Computed values

According to r2SCAN+rVV10, thorium gallium telluride (Th₂Ga₂Te) in R-3m has a Th-site Vzz of 1.89 ×10²¹ V/m², a η of the EFG at Th of 0.00, a Th quadrupolar coupling constant CQ (absolute value) of 142 MHz, a highest pure quadrupole resonance frequency of thorium of 42.7 MHz, a Ga-site Vzz of -3.49 ×10²¹ V/m² and a η of the EFG at Ga of 0.00.

At the r2SCAN level, cobalt silicide (Co₃Si) in Cmcm shows a net spin moment of 0.85 μB per atom.

At the r2SCAN+rVV10 level, C₉H₁₄Br₅Cu₂N in P-1 shows an energy offset ΔE to the next same-spin valence band of 0.13 eV.

According to r2SCAN, the Cu-Au-Al compound Cu₂Au₃Al in Cmmm has a maximum ρλ over the transport axes of 10.1 ×10⁻¹⁶ Ω m².

According to r2SCAN, nickel cobalt selenide (Ni₂CoSe₄) in P-1 has an E_f of -0.30 eV atom⁻¹.

According to r2SCAN+U, rubidium thallium tungsten fluoride (RbTl₂WF₆) in C2/m has a volume of 19.5 Å³ per atom.

According to r2SCAN+rVV10, thallium palladium iodide (Tl₂PdI₄) in P4/mmm has an energy above hull (E_hull) of 35 meV/atom, a cohesive energy of 2.63 eV atom⁻¹, a density ρ of 6.14 g cm⁻³ and a ΔEf with SOC of -0.440 eV atom⁻¹.

At the r2SCAN level, magnesium palladium platinum boride (MgPdPt₂B) in P4/mmm shows an E_f of -0.52 eV atom⁻¹.